DFT results

| crystal | space group | case | method | remark | result |
|---|---|---|---|---|---|
| CrTa2Se4 | C2/m | on the lattice of HfTa2Se4 | DFT-PBEsol | - | DOS near EF (about ±0.2 eV) 0.541 states/eV per atom; degree of spin polarisation around EF 44.39 %; maximum atom-resolved spin moment 3.377 μB |
| ZrMoCrN3 | Imm2 | - | DFT-PBEsol | - | DOS near EF (about ±0.2 eV) 0.603 states/eV per atom |
| Sc3Sb2Se | Immm | - | DFT-PBEsol | - | DOS near EF (about ±0.2 eV) 0.374 states/eV per atom; polycrystalline shear modulus in the Voigt-Reuss-Hill approximation 43.84 GPa; Hill Young's modulus EH 110.5 GPa; Poisson's ratio from the Hill-averaged bulk and shear moduli 0.260; vL (polycrystal) 4.937 km s⁻¹; vt (polycrystal) 2.813 km s⁻¹ |
| CaPtGa6 | P4/mmm | +0.5% biaxial strain in the (001) plane | OFR2 | - | DOS near EF (about ±0.2 eV) 0.276 states/eV per atom |
| Hf3TaC2N2 | R-3m | - | WC | doubtful: the k-mesh, or the interpolation on it, may be too coarse | DOS near EF (about ±0.2 eV) 0.273 states/eV per atom |
| SnGeTe3 | P-31m | -3% biaxial strain in the (0001) plane | DFT-HSE06 | - | DOS near EF (about ±0.2 eV) 0.247 states/eV per atom |
| In | Fm-3m | - | optPBE-vdW | - | DOS near EF (about ±0.2 eV) 0.449 states/eV per atom; average Fermi velocity 13.91 10⁵ m/s; E − E(I4/mmm) -0.54 meV per atom |
| Sr2ZrTaO6 | Fm-3m | -1.5% uniaxial strain along [110], other dimensions held | HSE12s | - | DOS near EF (about ±0.2 eV) 0.178 states/eV per atom |